{"compound": "zinc-blende gallium monoarsenide", "system": "Ir_{Ga}, charge +1, spin 1/2, about C3v symmetry, nucleus: Ir with 4 As at 2.38 to 2.40 Å, part of the defect and with the most spin", "method": "DD-PBE0 on HSE06 geometries", "remark": "transition-metal guests' couplings missed their lab check; sensitive to the k-mesh; the orbital term is left out, and may be large; the isotropic part lacks core polarization", "anisotropic ¹⁹³Ir hyperfine constant b (A∥ = a + 2b) [MHz]": 20.9}